Task: estimate the r2SCAN meta-GGA result for the Cu–vacancy pair moving on the Cd sublattice in zinc-blende CdTe [F-43m] (triply negative) (remark: The guest and the vacancy have formal charges of one sign, so they may repel, and be kept together only by the definition).
Answer: migration barrier (in all three dimensions) 1.00 eV and top of the highest hop in which the guest moves 1.00 eV

Q: What does r2SCAN on a learned potential's paths give for vacancy-mediated C self-diffusion in tetragonal CeC2 (path: the easiest)?
A: The migration barrier is 2.29 eV.

Task: estimate the r2SCAN on a learned potential's paths result for Mg hopping between interstitial positions in double perovskite Ca2MgWO6 (ion charge: 2, path: the easiest).
Answer: migration barrier 1.02 eV

Task: estimate the RPA+ on r2SCAN's orbitals result for Hf migration by the vacancy mechanism in TiO2 (anatase, on Ti's site, paired with a vacancy of Ti, charge -4) (remark: The r2SCAN search in 216 sites also met a path whose top is at only about 2.3 eV; this method missed its lab check).
Answer: migration barrier (within the (1 0 -1) plane) 2.75 eV

Task: estimate the r2SCAN on a learned potential's paths result for O migration by the vacancy mechanism in Ba4Nb14O23 [Cmmm] (path: the easiest).
Answer: migration barrier 1.01 eV

Task: estimate the r2SCAN meta-GGA result for Na hopping between interstitial positions in wurtzite BeO (singly positive) (remark: this method missed its lab check).
Answer: migration barrier (within the (0 0 1) plane) 0.63 eV

Q: What does r2SCAN meta-GGA give for B hopping between interstitial positions in zircon-type HfSiO4 (triply positive) (remark: this method missed its lab check)?
A: The migration barrier (along [0 0 1]) is 0.54 eV.

Q: What does r2SCAN meta-GGA give for the Al–vacancy pair moving on the B sublattice in zinc-blende BAs [F-43m] (triply negative) (remark: The r2SCAN search in 216 sites also met a path whose top is at only about 3.4 eV)?
A: The migration barrier (in all three dimensions) is 3.68 eV and the top of the highest hop in which the guest moves is 1.14 eV.